DFT results

[r2SCAN+rVV10] wurtzite-phase Al0.67Sc0.33N(0001) layer between two molybdenum (110) contacts held at the same potential, 8 cation planes thick, ordered alloy with zigzag chains of the rarer cation, bcc Mo strained to fit the film, abrupt single-domain model, with Nb in place of the metal of the electrode's first plane at its top interface, polarized away from the top interface, at the interface that the polarization points toward (remark: not checked against measurements): 2D density of Sc(film)···Mo(electrode) close contacts = 15.7 per nm², shortest contact distance between film Sc and electrode Mo atoms = 2.76 Å, mean contact distance between the film's scandium and the electrode's molybdenum atoms = 3.41 Å, 2D density of Al(film)···Mo(electrode) close contacts = 19.3 per nm², shortest contact distance between film Al and electrode Mo atoms = 2.76 Å, mean contact distance between the film's aluminum and the electrode's molybdenum atoms = 2.99 Å